First-principles data

Within r²SCAN, Ti12CuIn3 (space group P4/mmm) is found to have a ρλ product along the least favorable axis of 43.3 ×10⁻¹⁶ Ω m² and a spin polarisation of the current of 16 %.